formula	space group	case	method	remark	result
non-crystalline In–Ga–Zn oxide with [In]:[Ga]:[Zn] = 10:1:1	-	O atom (bonded to 3 In; 2.58 Å from the defect) at interstitial H (charge -1; as a hydroxyl; nearest metals In at 2.6 Å, In at 2.6 Å, In at 2.8 Å, In at 2.9 Å and In at 3.0 Å)	r²SCAN	such values missed their lab check; a learned potential made the glass; it may ionize in a larger cell; metals trap two of the electrons, and in HSE06 such forms are almost never as stable as charge +1; includes a lasting rearrangement of the glass; the sign means little, as η is near 1	quadrupole coupling C_Q of ¹⁷O -4.17 MHz; field-gradient asymmetry η 0.96
O-covered Ir(111) (0.25 ML, fcc sites, 2×2)	-	W atom (in C4O4W; bonded to 4 C, and to O and 2 Ir of the surface) of reacted W(CO)6 (split into C4O4W (on Ir and O) and 2 × CO (on Ir)), adsorption density 0.98 nm⁻²	RPBE ΔSCF on r2SCAN+rVV10 geometries	its lab check passed, but had no case like this; its calibration, in a metal, may not carry over; other products may be lower; less sure for a transition metal in a compound	core-level W 4f7/2 binding energy (from the Fermi level, calibrated to one measured line) 31.05 eV
N-incorporated SiO₂ on 4H-SiC(112̄0)	-	mean line of the regular O atoms inside the amorphous SiO2 in a stack	PBEsol on HSE06 geometries	one small model of the interface	standard deviation over atoms of the initial-state O 1s shift 0.12 eV
Ge(110) surface with its remaining dangling bonds terminated by H	-	reaction Si2H6(g) → SiH3* + SiH3* (dissociative adsorption) at two bonded surface atoms (bare Ge and bare Ge), in-plane supercell area 1.36 nm²	HSE06-D3(BJ)//r2SCAN+rVV10	r2SCAN+rVV10 missed its lab check on barriers	activation barrier (from the adsorbed state) 0.79 eV; transition-state energy (relative to the separated reactants) 0.21 eV; reverse barrier 2.43 eV; overall barrier (largest rise from any state to a later one) 0.79 eV
InGaZnO₄ with an amorphous structure	-	Zn atom (bonded to 4 O; 3.71 Å from the defect) at an O vacancy (charge 0; the missing O was bonded to 1 In and 3 Zn; nearest metals Zn at 1.6 Å, Zn at 1.8 Å, In at 1.9 Å, Zn at 2.5 Å and Ga at 3.3 Å)	LAK on r2SCAN geometries	such values missed their lab check; a learned potential made the glass	quadrupole coupling C_Q of ⁶⁷Zn 22.6 MHz
tetragonal AgHf₂	I4/mmm, #139	-	PBEsol + Boltzmann transport with electron-phonon scattering	the same calculation in r2SCAN missed its lab check	phonon-limited resistivity at 295 K (along a) 19.6 μΩ cm; phonon-limited resistivity at 295 K (along c) 16.4 μΩ cm; phonon-limited resistivity at 295 K (from the conductivity's mean over directions) 18.4 μΩ cm; electron mean free path at 295 K, as ρλ over the phonon-limited resistivity 10.3 nm
(101)-oriented α-cristobalite SiO₂ with a single-silanol surface concentration of 4.9 × 10¹⁴ cm⁻²	-	Mg atom (bonded to 10 C, and to O of the surface) of intact adsorbed Mg(EtCp)2, adsorption density 0.61 nm⁻²	HSE06 ΔSCF on r2SCAN+rVV10 geometries	its lab check passed, but had no case like this; its calibration, in a metal, may not carry over	core-level Mg 2p3/2 binding energy (from the vacuum level of the adsorbate-free surface, calibrated to one measured line) 56.09 eV
free-standing ZrO₂ slab (parent phase: polar orthorhombic Pca21, orientation: (101), cation layers: 8)	-	polar axis [001], H₂O-covered surfaces (4 H₂O/37 Å² each)	one-shot HSE06 on r2SCAN+rVV10 orbitals and geometries	not checked against measurements	energy of the crystal that it was cut from relative to the bulk monoclinic (P21/c) phase 62.4 meV per cation
cubic In₂O₃	-	Mg_In defect, charge 0, spin 1/2, on the In site with 6 O at a mean 2.19 Å, about C2 symmetry, nucleus: In with 6 O at 2.12 to 2.24 Å, 4.45 Å from the atom with the most spin, mean of 2 alike	PBEsol on HSE06 geometries	a lower, rearranged state exists; the isotropic part lacks core polarization	isotropic ¹¹⁵In hyperfine coupling a -9.39 MHz; axial ¹¹⁵In hyperfine coupling b (A∥ = a + 2b) 0.28 MHz
gaseous CuF(NH2)	-	name: amidofluorocopper	B2GP-PLYP-D3(BJ)//ωB97X-D3(BJ)	not checked against measurements; a ground state's spin is unsure	adiabatic ionization energy 9.59 eV
phosphosilicate glass with one P to eight Si (modelled as Si32P4O74)	-	reaction P-O + HCl → P-Cl + H-O of one molecule with one P-O bond, at one 1.58 Å bond picked for a low transition state, with the attacked P bonded to 4 O, and the leaving O to 1 P and 1 Si at an angle of 137° to the bond	PBE0-D3(BJ) on r2SCAN+rVV10 geometries	the glass is a bond-switching model	calculated gap of the cell at Γ (before the molecule comes) 7.93 eV; calculated gap of the cell at Γ (with the molecule beside it, before it reacts) 7.30 eV; calculated gap of the cell at Γ (in the product) 7.97 eV
CH₂NH* → CH₂* + NH* on the Si-terminated TiSi(210) surface (b < c < a)	-	-	rev-vdW-DF2	-	C-N distance in the transition state (breaking bond) 2.14 Å; magnitude of the transition state's imaginary frequency (rigid slab) 350 cm-1; net Bader charge on the adsorbate in the transition state -1.41 e; zero-point correction to the forward barrier -0.11 eV
Si	-	C_Si-Zn_Si pair, charge -2, atom: Si with 3 Si at 2.34 to 2.36 Å and 1 Zn at 2.41 Å, 2.4 Å from the defect	PBEsol ΔSCF on r2SCAN geometries	such values missed their lab check; one k-point can split like atoms by about 0.3 eV; the frozen core may make Si's shifts 10 to 20% too large	core-level Si 2p binding-energy shift (relative to the perfect crystal) -1.12 eV
aqueous cleavage of the Ge-O bond of GeH2(SiH3)-OH (a cluster model of SiGe) by OH⁻	-	with 3 extra explicit water molecules and 1 M etchant, via an associative route	ωB97M-V/C-PCM//B3LYP-D4	this method missed its lab check	Gibbs energy of the reactant complex relative to the separated reactants (25 °C) 9.3 kJ/mol; Gibbs energy of the first transition state relative to the separated reactants (Ge-O forms and H transfer, 25 °C) 35.6 kJ/mol; Gibbs energy of the intermediate relative to the separated reactants (adduct, 25 °C) 24.4 kJ/mol; Gibbs energy of the second transition state relative to the separated reactants (Ge-O breaks and H transfer, 25 °C) 35.0 kJ/mol; Gibbs energy of the product complex relative to the separated reactants (25 °C) 10.5 kJ/mol
β-Si₃N₄	-	As_Si defect, total magnetization (μB): 0 for q = +1, 1 for q = 0	HSE06 + one-dimensional multiphonon theory	one charge is never the lowest (negative U); such values missed their lab check badly, and real capture can be far faster	direct multiphonon capture cross-section at 300 K (hole capture at charge 0) 1.2e-21 cm²; direct multiphonon capture cross-section at 150 K (hole capture at charge 0) 4.6e-22 cm²; direct multiphonon capture cross-section at 450 K (hole capture at charge 0) 5.6e-21 cm²; direct multiphonon capture coefficient at 300 K (hole capture at charge 0) 1.4e-14 cm³/s; activation energy of the capture cross-section near 300 K (hole capture at charge 0) 0.07 eV
gas-phase dissociation MgCp(SH) → Mg(SH) + Cp	-	-	r2SCAN-D4//ωB97X-D3(BJ)	not checked against measurements	bond dissociation energy at 0 K 3.43 eV